{"formula": "TlBC4N4 (thallium tetracyanoborate)", "sg": "#15", "case": "phosphorus incorporated on the carbon sublattice, sublattice concentration 1/16", "xc": "PBEsol+SOC", "net spin moment of the cell [μB]": 1.001, "largest spin moment on one atom [μB]": 0.347, "largest orbital moment on one atom, in size [μB]": 0.000}
{"formula": "Sc3As2S (10-10)", "sg": "#164", "case": "t_film = 16.3 Å", "xc": "r2SCAN meta-GGA", "density of states within about 0.2 eV of the Fermi level [states/eV per atom]": 0.529}
{"formula": "Y2ScNiCu2Al3", "sg": "#38", "case": "cadmium incorporated on the copper sublattice, sublattice concentration 1/8", "xc": "HISS", "density of states within about 0.4 eV of the Fermi level [states/eV per atom]": 0.495}
{"formula": "A15 triniobium aluminide", "sg": "#223", "case": "iridium incorporated on the niobium sublattice, sublattice concentration 1/24", "xc": "r2SCAN meta-GGA", "lattice constant a [Å]": 5.164, "mean distance from the doped site to its 14 nearest neighbours [Å]": 2.980, "change in volume per atom [%]": -1.151}
{"formula": "RbHgBr3", "sg": "C2/m", "case": "(110) surface, 8.3 Å film", "xc": "MS0", "ionization energy [eV]": 6.89}
{"formula": "ZrSnPt2S8", "sg": "#164", "xc": "N12-SX", "calculated widest gap near the Fermi level [eV]": 1.357, "calculated gap between filled and empty levels [eV]": 1.357}
{"formula": "Al2B3As3Sb2", "sg": "#5", "case": "tin incorporated on the aluminum sublattice (site 2 of 2), sublattice concentration 1/10", "xc": "HSE12", "density of states within about 0.4 eV of the Fermi level [states/eV per atom]": 0.170}
{"formula": "Fr3RbCu3Ag", "sg": "#69", "xc": "BEEF-vdW", "remark": "doubtful: it includes the strain energy of another functional's geometry", "formation energy [eV/atom]": 0.25}
{"formula": "InGa3NAs3", "sg": "Pm", "case": "neutral Ga vacancy (next to 4 As), 32-atom cell, from the pure elements", "xc": "DFT (PBEsol)", "formation energy [eV]": 1.46}
{"formula": "LaZn3Si", "sg": "I4mm", "case": "(100) surface, 8.3 Å film", "xc": "r2SCAN meta-GGA", "work function [eV]": 3.70}
{"formula": "Pd8SbP2", "sg": "#12", "xc": "DFT-LDA", "density of states within about 0.4 eV of the Fermi level [states/eV per atom]": 0.396}
{"formula": "Pd3AgZn", "sg": "#12", "xc": "r2SCAN meta-GGA", "density of states within about 0.4 eV of the Fermi level [states/eV per atom]": 0.388}
{"formula": "ordered Mg0.5Zn0.5Te (010)", "sg": "#33", "case": "t_film = 8.9 Å", "xc": "r2SCAN meta-GGA", "surface energy [J/m2]": 0.30}
{"formula": "Pb3SnS4", "sg": "#6", "case": "neutral tin self-interstitial, 32-atom host supercell, chemical potentials taken from the elemental phases", "xc": "HSE06 hybrid DFT", "remark": "doubtful: it includes the strain energy of another functional's geometry", "formation energy [eV]": 2.21}
{"formula": "Ti4N3", "sg": "#139", "xc": "PET-OMAD-S (machine-learned potential)", "bulk modulus [GPa]": 215}
{"formula": "rhombohedral potassium metaniobate", "sg": "#160", "case": "neutral oxygen self-interstitial, 35-atom simulation cell", "xc": "r2SCAN meta-GGA", "calculated widest gap near the Fermi level [eV]": 2.309, "calculated gap between filled and empty levels [eV]": 2.309}
{"formula": "Nb2Mn3Ge", "sg": "P63/mmc", "xc": "r2SCAN meta-GGA", "transverse speed of sound in a polycrystal [km/s]": 3.488, "elastic Debye temperature [K]": 475.5}
{"formula": "ordered ZnSe0.125Te0.875", "sg": "#25", "xc": "optPBE-vdW", "volume [Å³/atom]": 29.2}
{"formula": "ordered Hf0.25Zr0.125Ti0.625N", "sg": "#160", "case": "tungsten incorporated on the titanium sublattice (site 5 of 5), W doping level: 20%", "xc": "r2SCAN-L", "density of states within about 0.4 eV of the Fermi level [states/eV per atom]": 0.419}
{"formula": "K2NaIrH6", "sg": "Fm-3m", "case": "Cd substituting for Ir, 1 in 4", "xc": "DFT (PBEsol)", "substitution energy [eV]": 4.17}
{"formula": "Ru2Cu3Al5", "sg": "C2/m", "xc": "r2SCAN+SOC", "density of states within about 0.4 eV of the Fermi level [states/eV per atom]": 0.296}
{"formula": "ordered CsRbTe0.5Se0.5", "sg": "#74", "xc": "HSE06 hybrid DFT", "remark": "doubtful: it includes the strain energy of another functional's geometry", "energy of mixing from CsRbTe and CsRbSe in the P4/nmm structure [meV/atom]": 6.238}
{"formula": "InGaCrAlO6", "sg": "#146", "xc": "DFT (PBEsol)", "remark": "doubtful", "hole mass (harmonic mean over directions) [m_e]": 3.965}
{"formula": "YScZnIn (110)", "sg": "#216", "case": "t_film = 7.5 Å", "xc": "HSE06 hybrid DFT", "work function [eV]": 3.87}
{"formula": "BaSrLaFeO6", "sg": "#216", "xc": "HLE16", "remark": "not the ground state", "largest spin moment on one atom [μB]": 2.977}
{"formula": "TaHf2S4Te2", "sg": "#8", "xc": "MS0", "remark": "doubtful: it includes the strain energy of another functional's geometry", "formation energy [eV/atom]": -1.03}
{"formula": "TaMnNi3Rh3", "sg": "Amm2", "xc": "MACE-MPA-0 (machine-learned potential)", "shear modulus (Hill average) [GPa]": 106.7, "Young's modulus (Hill average) [GPa]": 275.2, "highest zone-centre vibration of the computed cell [cm⁻¹]": 240.7, "energy of mixing from TaMnRh6 and TaMnNi6 in the P4/mmm structure [meV/atom]": -3.088, "Poisson's ratio (Hill average)": 0.290, "longitudinal speed of sound in a polycrystal [km/s]": 5.690}
{"formula": "ScRhAs (10-10)", "sg": "#189", "case": "t_film = 11.4 Å", "xc": "MACE-MPA-0 (machine-learned potential)", "surface energy [J/m2]": 1.41}
{"formula": "ordered Hf0.25Zr0.75TiMnRu", "sg": "#215", "xc": "MACE-MPA-0 (machine-learned potential)", "bulk modulus [GPa]": 167}
{"formula": "In3Ga3As2Sb4", "sg": "Cm", "case": "neutral In-on-Sb antisite (next to 4 In), 36-atom cell, from the pure elements", "xc": "SevenNet-0 (machine-learned potential)", "formation energy [eV]": 0.80}
{"formula": "Ba2La4As3N2 (101)", "sg": "#139", "case": "t_film = 14.3 Å", "xc": "r2SCAN meta-GGA", "mean distance to the nearest neighbour [Å]": 2.664, "distance between the film's outermost nuclei [Å]": 13.57, "shortest distance between two atoms [Å]": 2.245}
{"formula": "ordered In0.8Ga0.2Te0.6Se0.4 (010)", "sg": "#160", "case": "t_film = 6.3 Å", "xc": "r2SCAN meta-GGA", "density of states within about 0.2 eV of the Fermi level [states/eV per atom]": 0.215}